{"compound": "S₃SnZr", "space_group": "Pnma, orthorhombic", "system": "Bi_Zr defect, 1 in 8", "method": "r²SCAN", "a-axis length [Å]": 9.434, "length of lattice vector b [Å]": 3.791, "unit cell dimension c [Å]": 14.00, "avg. dopant–NN distance (6 neighbors) [Å]": 2.756, "relative change in volume per atom [%]": 0.254}
{"compound": "LiC₂HO₂", "space_group": "P-1, triclinic", "system": "N_O defect (site 2 of 2), 1 in 16", "method": "r²SCAN", "a-axis length [Å]": 3.342, "length of lattice vector b [Å]": 4.968, "unit cell dimension c [Å]": 7.459, "average distance from the dopant site to its nearest neighbor [Å]": 1.301, "relative change in volume per atom [%]": 1.288}
{"compound": "RuTa₂", "space_group": "P-3m1, trigonal", "system": "Ti_Ta defect (next to 5 Ru and 3 Ta), 1 in 24", "method": "r²SCAN", "a-axis length [Å]": 4.521, "unit cell dimension c [Å]": 5.511, "avg. dopant–NN distance (8 neighbors) [Å]": 2.761, "relative change in volume per atom [%]": -0.297}
{"compound": "Fe₂MgMnN", "space_group": "P4/mmm, tetragonal", "method": "r²SCAN", "a-axis length [Å]": 3.832, "unit cell dimension c [Å]": 4.109, "mass per unit volume [g cm⁻³]": 5.639, "mean nearest-neighbour (NN) spacing [Å]": 2.103, "mean nearest-neighbour (NN) distance of magnesium for a coordination number of 12 [Å]": 2.776}
{"compound": "Sc6In2O", "space_group": "Fm-3m", "system": "Cd substituting for In, 1 in 8", "method": "r²SCAN", "a-axis length [Å]": 8.971, "avg. dopant–NN distance (12 neighbors) [Å]": 3.170, "relative change in volume per atom [%]": -0.124}
{"compound": "Al₅HfNi", "space_group": "P4/mmm, tetragonal", "system": "Sc_Hf defect, 1 in 4", "method": "r²SCAN", "a-axis length [Å]": 4.104, "unit cell dimension c [Å]": 6.628, "avg. dopant–NN distance (12 neighbors) [Å]": 2.874, "relative change in volume per atom [%]": 0.201}
{"compound": "Al₆AuBa", "space_group": "P4/mmm, tetragonal", "method": "r²SCAN", "a-axis length [Å]": 4.470, "unit cell dimension c [Å]": 8.493}
{"compound": "CsI₃Pb", "space_group": "Cmcm, orthorhombic", "method": "r²SCAN", "a-axis length [Å]": 4.781, "length of lattice vector b [Å]": 15.84, "unit cell dimension c [Å]": 12.40}
{"compound": "Pt2Ge", "space_group": "P31m", "system": "Ga substituting for Pt (11-fold site), 1 in 18", "method": "r²SCAN", "a-axis length [Å]": 6.825, "unit cell dimension c [Å]": 3.463, "avg. dopant–NN distance (11 neighbors) [Å]": 2.785, "relative change in volume per atom [%]": 0.638}
{"compound": "rock-salt InP", "system": "W_In defect, 25% W", "method": "r²SCAN", "a-axis length [Å]": 5.418, "avg. dopant–NN distance (6 neighbors) [Å]": 2.712, "relative change in volume per atom [%]": -4.039}
{"compound": "Cu3AsS4", "space_group": "P-43m", "system": "Al substituting for As, 1 in 4", "method": "r²SCAN", "a-axis length [Å]": 5.248, "avg. dopant–NN distance (4 neighbors) [Å]": 2.274, "relative change in volume per atom [%]": -0.674}
{"compound": "Ge₄Ni₃Pt₃", "space_group": "Amm2, orthorhombic", "method": "r²SCAN", "a-axis length [Å]": 7.328, "length of lattice vector b [Å]": 3.361, "unit cell dimension c [Å]": 11.76}
{"compound": "triclinic La₂O₉W₂", "system": "P_O defect (site 7 of 9), 1 in 18", "method": "HSE", "a-axis length [Å]": 7.093, "length of lattice vector b [Å]": 7.360, "unit cell dimension c [Å]": 7.386, "average distance from the dopant site to its nearest neighbor [Å]": 2.304, "relative change in volume per atom [%]": 3.368}
{"compound": "Hg5Se3Te2", "space_group": "Imm2", "method": "r²SCAN", "a-axis length [Å]": 4.494, "length of lattice vector b [Å]": 22.44, "unit cell dimension c [Å]": 6.312, "mass per unit volume [g cm⁻³]": 7.801, "mean nearest-neighbour (NN) spacing [Å]": 2.701, "minimum interatomic distance [Å]": 2.665}
{"compound": "SrTl₃", "space_group": "Pm-3m, cubic", "method": "r²SCAN", "a-axis length [Å]": 4.944, "mass per unit volume [g cm⁻³]": 9.630, "mean nearest-neighbour (NN) spacing [Å]": 3.496, "minimum interatomic distance [Å]": 3.496}
{"compound": "ordered Si₀.₅Ge₀.₃₇₅Sn₀.₁₂₅", "space_group": "C2, monoclinic", "system": "Sb_Sn defect, 1 in 6", "method": "r²SCAN", "a-axis length [Å]": 8.044, "length of lattice vector b [Å]": 11.36, "unit cell dimension c [Å]": 3.986, "avg. dopant–NN distance (4 neighbors) [Å]": 2.575, "relative change in volume per atom [%]": -0.008}